Relaxed structures from a DFT study of these cases:
- bis(cyclopentadienyl)dimethylhafnium adsorbed on bare Co(0001)
- the reaction HfCp2Me2 → Hf(C5H5)2Me* + Me* (HfCp2Me2 = bis(cyclopentadienyl)dimethylhafnium) on bare Co(0001)
- the reaction HfCp2Me2 → C12H15Hf* + H* (by C-H scission; HfCp2Me2 = bis(cyclopentadienyl)dimethylhafnium) on bare Co(0001)

They can include metastable forms and reference structures, such as a clean host or a free molecule. Learned potentials proposed many of the starting structures, and made any amorphous part.

A slab (C12Co64H16Hf, net moment 114.6 μB), relaxed in r2SCAN+rVV10 with the first 32 atoms held:
93
Lattice="9.8533 0 0 -4.9267 8.5332 0 0 0 27.5" pbc="T T F"
Co 0 1.422 6
Co 2.463 1.422 6
Co 4.927 1.422 6
Co 7.39 1.422 6
Co -1.232 3.556 6
Co 1.232 3.556 6
Co 3.695 3.556 6
Co 6.158 3.556 6
Co -2.463 5.689 6
Co 0 5.689 6
Co 2.463 5.689 6
Co 4.927 5.689 6
Co -3.695 7.822 6
Co -1.232 7.822 6
Co 1.232 7.822 6
Co 3.695 7.822 6
Co 1.232 0.711 8.001
Co 3.695 0.711 8.001
Co 6.158 0.711 8.001
Co 8.622 0.711 8.001
Co 0 2.844 8.001
Co 2.463 2.844 8.001
Co 4.927 2.844 8.001
Co 7.39 2.844 8.001
Co -1.232 4.978 8.001
Co 1.232 4.978 8.001
Co 3.695 4.978 8.001
Co 6.158 4.978 8.001
Co -2.463 7.111 8.001
Co 0 7.111 8.001
Co 2.463 7.111 8.001
Co 4.927 7.111 8.001
Co -0.001 1.422 10.065
Co 2.458 1.423 10.065
Co 4.921 1.432 10.067
Co 7.388 1.431 10.069
Co -1.241 3.553 10.069
Co 1.228 3.559 10.059
Co 3.696 3.554 10.069
Co 6.155 3.557 10.085
Co -2.474 5.688 10.067
Co -0.002 5.692 10.059
Co 2.459 5.691 10.062
Co 4.929 5.688 10.07
Co -3.698 7.827 10.064
Co -1.233 7.824 10.058
Co 1.228 7.823 10.059
Co 3.691 7.823 10.06
Co 1.23 0.712 11.995
Co 3.692 0.713 11.986
Co 6.155 0.688 11.967
Co 8.62 0.715 11.988
Co -0.004 2.843 11.986
Co 2.461 2.844 11.986
Co 4.915 2.84 12.037
Co 7.398 2.839 12.04
Co -1.212 4.992 11.969
Co 1.229 4.972 11.992
Co 3.671 4.992 11.975
Co 6.161 4.99 12.037
Co -2.466 7.113 11.984
Co -0.008 7.116 11.993
Co 2.466 7.117 11.992
Co 4.927 7.112 11.988
C 6.138 3.564 13.747
H 5.18 3.035 13.959
H 7.084 2.991 13.971
H 6.159 4.658 13.966
H 6.307 0.634 14.733
H -0.812 4.309 14.812
H -2.532 6.34 15.084
H 3.859 1.567 15.279
C 5.981 1.043 15.684
C -1.356 4.56 15.717
H 4.549 5.72 15.73
H 3.559 4.258 15.762
C -2.266 5.635 15.861
C 4.687 1.529 15.976
Hf 6.241 3.515 16.129
C 4.395 4.769 16.254
C 6.78 1.198 16.838
H 7.814 0.903 16.929
C -1.297 3.868 16.945
H -0.685 3.005 17.154
C -2.764 5.614 17.182
C 4.677 1.976 17.317
H 4.064 5.015 17.269
H -3.483 6.302 17.597
H 3.836 2.414 17.831
C 5.972 1.777 17.853
C -2.175 4.516 17.856
H 6.284 1.999 18.863
H -2.338 4.242 18.887

A slab (C12Co64H16Hf, net moment 113.8 μB), relaxed in r2SCAN+rVV10 with the first 32 atoms held:
93
Lattice="9.8533 0 0 -4.9267 8.5332 0 0 0 27.5" pbc="T T F"
Co 0 1.422 6
Co 2.463 1.422 6
Co 4.927 1.422 6
Co 7.39 1.422 6
Co -1.232 3.556 6
Co 1.232 3.556 6
Co 3.695 3.556 6
Co 6.158 3.556 6
Co -2.463 5.689 6
Co 0 5.689 6
Co 2.463 5.689 6
Co 4.927 5.689 6
Co -3.695 7.822 6
Co -1.232 7.822 6
Co 1.232 7.822 6
Co 3.695 7.822 6
Co 1.232 0.711 8.001
Co 3.695 0.711 8.001
Co 6.158 0.711 8.001
Co 8.622 0.711 8.001
Co 0 2.844 8.001
Co 2.463 2.844 8.001
Co 4.927 2.844 8.001
Co 7.39 2.844 8.001
Co -1.232 4.978 8.001
Co 1.232 4.978 8.001
Co 3.695 4.978 8.001
Co 6.158 4.978 8.001
Co -2.463 7.111 8.001
Co 0 7.111 8.001
Co 2.463 7.111 8.001
Co 4.927 7.111 8.001
Co -0.018 1.415 10.036
Co 1.236 3.549 10.041
Co -0.014 5.686 10.037
Co -3.7 7.825 10.015
Co -1.229 7.828 10.026
Co 2.47 1.429 10.056
Co 4.951 1.426 10.103
Co 7.382 1.463 10.112
Co 3.694 3.55 10.072
Co 6.155 3.541 10.135
Co -1.253 3.559 10.097
Co -2.47 5.68 10.065
Co 2.469 5.692 10.052
Co 4.933 5.669 10.056
Co 1.234 7.836 10.057
Co 3.683 7.827 10.059
Co 1.222 0.708 11.94
Co 0.013 2.813 11.929
Co 1.208 4.982 11.93
Co -2.478 7.15 11.914
Co -0.019 7.124 11.935
Co 4.95 7.104 11.928
Co 3.699 0.682 11.987
Co 8.633 0.7 12.005
Co 2.429 2.827 12.016
Co -1.229 5 12.024
Co 3.717 4.998 11.996
Co 6.181 4.993 12.046
Co 2.457 7.08 11.983
Co 6.221 0.668 12.113
Co 4.843 2.83 12.098
Co 7.361 2.881 12.201
C 3.751 3.574 13.715
C 7.357 0.105 13.767
H 8.461 0.366 13.803
H 3.723 4.704 13.821
H -1.068 5.033 13.752
H 2.698 3.246 13.919
C -2.048 4.46 13.909
H 2.403 7.546 13.998
H 2.557 0.236 14.331
Hf 5.412 1.65 14.295
H -1.026 2.534 14.382
C 7.933 3.139 14.468
H -3.411 6.145 14.527
H -0.272 7.121 14.64
H 4.208 3.428 14.728
C 6.746 5.115 14.656
H 7.139 0.504 14.799
C 3.371 0.37 15.032
C -0.453 8.027 15.204
C 6.979 2.999 15.526
C 6.272 4.243 15.62
C 3.493 1.412 15.981
H 2.799 2.228 16.115
C 5.274 0.006 16.25
H 5.503 4.468 16.349
H 7.124 2.322 16.359
H 1.255 8.094 16.629
C 4.673 1.198 16.724
H 5.044 1.825 17.52

A slab (C12Co64H16Hf, net moment 113.8 μB), relaxed in r2SCAN+rVV10 with the first 32 atoms held:
93
Lattice="9.8533 0 0 -4.9267 8.5332 0 0 0 27.5" pbc="T T F"
Co 0 1.422 6
Co 2.463 1.422 6
Co 4.927 1.422 6
Co 7.39 1.422 6
Co -1.232 3.556 6
Co 1.232 3.556 6
Co 3.695 3.556 6
Co 6.158 3.556 6
Co -2.463 5.689 6
Co 0 5.689 6
Co 2.463 5.689 6
Co 4.927 5.689 6
Co -3.695 7.822 6
Co -1.232 7.822 6
Co 1.232 7.822 6
Co 3.695 7.822 6
Co 1.232 0.711 8.001
Co 3.695 0.711 8.001
Co 6.158 0.711 8.001
Co 8.622 0.711 8.001
Co 0 2.844 8.001
Co 2.463 2.844 8.001
Co 4.927 2.844 8.001
Co 7.39 2.844 8.001
Co -1.232 4.978 8.001
Co 1.232 4.978 8.001
Co 3.695 4.978 8.001
Co 6.158 4.978 8.001
Co -2.463 7.111 8.001
Co 0 7.111 8.001
Co 2.463 7.111 8.001
Co 4.927 7.111 8.001
Co -1.236 3.569 10.036
Co 1.239 3.555 10.042
Co 6.155 3.55 10.025
Co 2.46 5.708 10.036
Co 4.922 5.692 10.015
Co 0 1.416 10.051
Co 2.468 1.427 10.072
Co 4.936 1.4 10.104
Co 7.379 1.413 10.055
Co 3.693 3.547 10.057
Co -2.459 5.7 10.066
Co -0.014 5.706 10.098
Co -3.675 7.826 10.056
Co -1.222 7.832 10.136
Co 1.192 7.808 10.114
Co 3.684 7.83 10.059
Co -0.016 2.863 11.93
Co 7.37 2.852 11.934
Co 1.264 4.983 11.931
Co 3.692 4.988 11.94
Co 6.116 4.969 11.912
Co 4.944 7.094 11.927
Co 1.224 0.682 11.995
Co 8.647 0.731 11.979
Co 2.461 2.884 12.018
Co 4.954 2.855 11.988
Co -1.25 4.963 12.025
Co 2.479 7.108 12.007
Co 6.228 0.68 12.115
Co 3.664 0.793 12.096
Co -2.466 7.081 12.051
Co -0.048 7.119 12.2
C 2.47 1.37 13.714
H -1.214 4.812 13.749
H 1.479 0.826 13.82
H 2.676 7.416 13.803
C 2.344 8.502 13.775
H 2.224 2.446 13.914
C -1.22 5.95 13.896
H 8.196 0.54 14.018
Hf 4.967 0.889 14.293
H 4.82 4.075 14.314
H 0.953 6.034 14.389
H -3.366 6.268 14.511
C -0.017 6.51 14.461
C -2.324 6.529 14.644
H 2.826 1.052 14.727
H 7.272 3.034 14.661
H 1.878 8.474 14.803
C 5.087 3.3 15.022
C 6.384 2.759 15.215
C -0.387 7.399 15.523
C -1.817 7.375 15.613
C 4.219 2.693 15.959
H 3.168 2.907 16.074
C 6.306 1.814 16.263
H -2.404 7.92 16.341
H 0.265 7.607 16.364
H 7.129 1.234 16.655
C 4.965 1.765 16.716
H 4.583 1.139 17.508

A slab (C12Co64H16Hf, net moment 114.6 μB), relaxed in r2SCAN+rVV10 with the first 32 atoms held:
93
Lattice="9.8533 0 0 -4.9267 8.5332 0 0 0 27.5" pbc="T T F"
Co 0 1.422 6
Co 2.463 1.422 6
Co 4.927 1.422 6
Co 7.39 1.422 6
Co -1.232 3.556 6
Co 1.232 3.556 6
Co 3.695 3.556 6
Co 6.158 3.556 6
Co -2.463 5.689 6
Co 0 5.689 6
Co 2.463 5.689 6
Co 4.927 5.689 6
Co -3.695 7.822 6
Co -1.232 7.822 6
Co 1.232 7.822 6
Co 3.695 7.822 6
Co 1.232 0.711 8.001
Co 3.695 0.711 8.001
Co 6.158 0.711 8.001
Co 8.622 0.711 8.001
Co 0 2.844 8.001
Co 2.463 2.844 8.001
Co 4.927 2.844 8.001
Co 7.39 2.844 8.001
Co -1.232 4.978 8.001
Co 1.232 4.978 8.001
Co 3.695 4.978 8.001
Co 6.158 4.978 8.001
Co -2.463 7.111 8.001
Co 0 7.111 8.001
Co 2.463 7.111 8.001
Co 4.927 7.111 8.001
Co -0.006 1.424 10.053
Co 2.459 1.425 10.062
Co 4.922 1.424 10.062
Co 7.387 1.424 10.054
Co -1.236 3.575 10.08
Co 1.231 3.557 10.055
Co 3.691 3.558 10.061
Co 6.15 3.555 10.053
Co -2.452 5.684 10.085
Co -0.018 5.685 10.088
Co 2.458 5.694 10.057
Co 4.922 5.694 10.053
Co -3.7 7.823 10.058
Co -1.235 7.829 10.061
Co 1.227 7.823 10.06
Co 3.69 7.825 10.067
Co 1.228 0.712 11.986
Co 3.691 0.72 11.989
Co 6.156 0.715 11.988
Co 8.617 0.713 11.987
Co 0.002 2.835 11.966
Co 2.463 2.846 11.986
Co 4.922 2.843 11.985
Co 7.379 2.834 11.969
Co 1.241 4.978 11.976
Co 3.689 4.978 11.984
Co 6.138 4.978 11.963
Co -2.474 7.126 11.978
Co 0.003 7.125 11.984
Co 2.461 7.114 11.993
Co 4.92 7.112 11.989
Co -1.236 4.986 12.113
H -1.656 4.432 13.92
H 5.685 4.858 14.497
H -0.132 5.279 14.526
H -1.719 6.167 14.535
H 0.34 2.806 14.583
C -1.217 5.201 14.608
H 7.984 1.358 15.046
C -0.08 2.584 15.556
C 5.78 4.675 15.561
H 5.515 2.471 15.69
C 8.604 1.825 15.801
C 5.693 3.413 16.188
H -3.694 6.707 16.378
Hf -1.806 4.136 16.535
C 6.015 5.651 16.553
C 0.441 3.005 16.796
H 1.315 3.622 16.94
C 8.42 1.759 17.205
C 5.864 3.615 17.584
H 7.625 1.235 17.713
H 0.211 5.715 17.693
C -0.396 2.496 17.818
C 6.056 4.999 17.805
H -1.318 6.596 17.836
C -0.853 5.609 17.927
H 5.83 2.852 18.346
H 6.231 5.471 18.759
H -0.269 2.655 18.878
H -0.915 5.326 18.984

A slab (C12Co64H16Hf, net moment 114.4 μB), relaxed in r2SCAN+rVV10 with the first 32 atoms held:
93
Lattice="9.8533 0 0 -4.9267 8.5332 0 0 0 27.5" pbc="T T F"
Co 0 1.422 6
Co 2.463 1.422 6
Co 4.927 1.422 6
Co 7.39 1.422 6
Co -1.232 3.556 6
Co 1.232 3.556 6
Co 3.695 3.556 6
Co 6.158 3.556 6
Co -2.463 5.689 6
Co 0 5.689 6
Co 2.463 5.689 6
Co 4.927 5.689 6
Co -3.695 7.822 6
Co -1.232 7.822 6
Co 1.232 7.822 6
Co 3.695 7.822 6
Co 1.232 0.711 8.001
Co 3.695 0.711 8.001
Co 6.158 0.711 8.001
Co 8.622 0.711 8.001
Co 0 2.844 8.001
Co 2.463 2.844 8.001
Co 4.927 2.844 8.001
Co 7.39 2.844 8.001
Co -1.232 4.978 8.001
Co 1.232 4.978 8.001
Co 3.695 4.978 8.001
Co 6.158 4.978 8.001
Co -2.463 7.111 8.001
Co 0 7.111 8.001
Co 2.463 7.111 8.001
Co 4.927 7.111 8.001
Co 1.22 3.555 10.041
Co 6.161 3.553 10.045
Co 3.69 7.833 10.042
Co -0.001 1.423 10.062
Co 2.472 1.418 10.073
Co 4.906 1.417 10.07
Co 7.382 1.422 10.06
Co -1.236 3.56 10.058
Co 3.692 3.561 10.052
Co -2.467 5.707 10.064
Co -0.002 5.708 10.071
Co 2.466 5.687 10.053
Co 4.921 5.69 10.05
Co -3.687 7.82 10.069
Co 1.215 7.814 10.071
Co -1.23 7.825 10.157
Co 1.218 0.722 11.978
Co 6.162 0.714 11.961
Co 8.618 0.711 11.988
Co -0.001 2.848 11.987
Co 7.386 2.846 11.991
Co 2.456 2.875 11.959
Co 4.93 2.861 11.964
Co -1.232 4.967 11.958
Co 1.247 4.966 11.964
Co 3.697 4.979 11.989
Co 6.146 4.964 11.959
Co 2.481 7.105 11.963
Co 4.897 7.105 11.958
Co 3.689 0.761 12.1
Co -2.507 7.092 12.068
Co 0.044 7.082 12.111
C -2.264 8.512 14.134
C 4.001 0.503 14.261
H 1.76 0.558 14.295
C -0.79 6.71 14.31
C -2.193 7.074 14.263
C -0.017 7.91 14.326
H -3.032 6.408 14.402
H 4.256 1.523 14.509
H -0.412 5.712 14.482
H 1.039 7.979 14.536
H -2.566 4.877 16.213
H 2.287 1.82 16.374
H 5.601 1.221 16.544
Hf -1.405 7.831 16.472
H 1.018 0.648 16.723
C 2.058 0.914 16.949
H -0.007 5.05 16.998
C -2.189 5.503 17.009
C 5.367 0.35 17.165
H 1.336 8.252 17.184
C -0.838 5.594 17.423
H 5.84 6.557 17.729
C -2.952 6.376 17.815
H 2.09 1.181 18.01
H 5.213 0.707 18.19
C -0.773 6.508 18.501
C -2.076 6.995 18.738
H 0.118 6.793 19.036
H -2.357 7.725 19.481

A slab (C12Co64H16Hf, net moment 113.9 μB), relaxed in r2SCAN+rVV10 with the first 32 atoms held:
93
Lattice="9.8533 0 0 -4.9267 8.5332 0 0 0 27.5" pbc="T T F"
Co 0 1.422 6
Co 2.463 1.422 6
Co 4.927 1.422 6
Co 7.39 1.422 6
Co -1.232 3.556 6
Co 1.232 3.556 6
Co 3.695 3.556 6
Co 6.158 3.556 6
Co -2.463 5.689 6
Co 0 5.689 6
Co 2.463 5.689 6
Co 4.927 5.689 6
Co -3.695 7.822 6
Co -1.232 7.822 6
Co 1.232 7.822 6
Co 3.695 7.822 6
Co 1.232 0.711 8.001
Co 3.695 0.711 8.001
Co 6.158 0.711 8.001
Co 8.622 0.711 8.001
Co 0 2.844 8.001
Co 2.463 2.844 8.001
Co 4.927 2.844 8.001
Co 7.39 2.844 8.001
Co -1.232 4.978 8.001
Co 1.232 4.978 8.001
Co 3.695 4.978 8.001
Co 6.158 4.978 8.001
Co -2.463 7.111 8.001
Co 0 7.111 8.001
Co 2.463 7.111 8.001
Co 4.927 7.111 8.001
Co 7.393 1.415 10.04
Co 6.145 3.549 10.037
Co -1.236 3.552 10.027
Co -2.467 5.712 10.049
Co 0.001 5.7 10.039
Co 2.467 5.684 10.038
Co 1.213 7.82 10.036
Co -0.004 1.425 10.079
Co 2.454 1.418 10.149
Co 4.887 1.421 10.081
Co 1.243 3.535 10.056
Co 3.694 3.56 10.068
Co 4.916 5.699 10.051
Co -3.676 7.826 10.095
Co -1.239 7.84 10.12
Co 3.7 7.834 10.065
Co 6.172 0.726 11.922
Co 7.381 2.847 11.941
Co -1.242 4.942 11.912
Co 1.221 4.968 11.941
Co 6.17 4.98 11.932
Co 2.44 7.101 11.922
Co 8.598 0.721 12.038
Co 4.936 2.84 11.996
Co 0.013 2.882 11.977
Co 3.678 5.02 11.991
Co 0.024 7.084 12.019
Co 4.939 7.099 12.002
Co 1.143 0.715 12.101
Co 2.501 2.876 12.107
Co -2.435 7.084 12.075
Co 3.675 0.686 12.184
C -4.894 8.516 13.712
H 4.73 3.179 13.82
C 3.633 3.447 13.775
H 0.128 7.051 13.752
H 4.948 7.387 13.836
H 8.819 0.299 13.895
C -0.868 7.608 13.87
H 3.611 4.54 14.002
Hf 1.637 1.945 14.286
H -1.158 3.465 14.336
C 4.158 0.405 14.423
H 5.063 0.997 14.378
H -2.199 5.898 14.51
C -1.92 6.937 14.623
H 0.461 0.156 14.734
H 1.001 5.012 14.74
H 3.396 3.05 14.803
C -0.365 3.276 15.048
C 0.771 4.096 15.268
C 3.185 0.536 15.472
C -2.413 7.805 15.577
C -0.298 2.19 15.949
H 8.827 1.397 16.034
H 3.339 1.195 16.32
C 1.535 3.506 16.301
H -3.181 7.567 16.303
C 0.881 2.32 16.715
H 2.457 3.895 16.708
H 1.218 1.642 17.484

A slab (C12Co64H16Hf, net moment 114.3 μB), relaxed in r2SCAN+rVV10 with the first 32 atoms held:
93
Lattice="9.8533 0 0 -4.9267 8.5332 0 0 0 27.5" pbc="T T F"
Co 0 1.422 6
Co 2.463 1.422 6
Co 4.927 1.422 6
Co 7.39 1.422 6
Co -1.232 3.556 6
Co 1.232 3.556 6
Co 3.695 3.556 6
Co 6.158 3.556 6
Co -2.463 5.689 6
Co 0 5.689 6
Co 2.463 5.689 6
Co 4.927 5.689 6
Co -3.695 7.822 6
Co -1.232 7.822 6
Co 1.232 7.822 6
Co 3.695 7.822 6
Co 1.232 0.711 8.001
Co 3.695 0.711 8.001
Co 6.158 0.711 8.001
Co 8.622 0.711 8.001
Co 0 2.844 8.001
Co 2.463 2.844 8.001
Co 4.927 2.844 8.001
Co 7.39 2.844 8.001
Co -1.232 4.978 8.001
Co 1.232 4.978 8.001
Co 3.695 4.978 8.001
Co 6.158 4.978 8.001
Co -2.463 7.111 8.001
Co 0 7.111 8.001
Co 2.463 7.111 8.001
Co 4.927 7.111 8.001
Co 1.233 3.554 10.048
Co -2.47 5.683 10.044
Co -0.001 5.689 10.04
Co -3.712 7.819 10.047
Co -0.014 1.421 10.054
Co 2.476 1.422 10.076
Co 4.912 1.419 10.081
Co 7.39 1.423 10.077
Co -1.241 3.553 10.056
Co 3.695 3.565 10.069
Co 6.151 3.554 10.065
Co 2.465 5.7 10.077
Co 4.92 5.695 10.083
Co -1.232 7.843 10.068
Co 1.241 7.823 10.064
Co 3.691 7.825 10.079
Co 1.235 0.725 11.937
Co -2.473 7.094 11.929
Co 0.01 7.098 11.948
Co 6.133 0.732 11.985
Co 8.624 0.719 12.042
Co -0.001 2.846 11.959
Co 4.934 2.84 12.034
Co 7.373 2.838 12
Co 2.459 2.852 11.99
Co 3.697 4.943 12.003
Co -1.226 4.978 11.952
Co 1.226 4.98 11.97
Co 6.147 4.968 11.993
Co 2.455 7.113 12.042
Co 4.93 7.121 12.035
Co 3.699 0.721 12.105
C 3.697 7.842 13.681
H -1.66 8.404 13.73
H 8.612 0.329 14.112
H 2.812 7.319 14.093
H 4.585 7.339 14.111
H 7.988 3.142 14.227
H 6.594 5.444 14.179
H 2.153 3.907 14.54
C 3.569 0.495 14.592
H 3.339 5.209 14.568
Hf 4.759 2.734 14.776
C 6.504 4.659 14.924
H 1.731 1.663 15.007
C 7.239 3.45 14.951
C 3.084 4.239 15.012
H 0.657 8.195 15.058
C 2.697 1.312 15.338
C 4.747 0.276 15.359
C 6.889 2.75 16.12
H 2.854 4.429 16.069
C 5.708 4.712 16.084
H 7.293 1.797 16.425
H 5.039 5.512 16.357
C 4.57 0.93 16.59
C 3.327 1.602 16.567
C 5.941 3.536 16.828
H 5.276 0.941 17.405
H 2.928 2.227 17.351
H 5.491 3.294 17.778
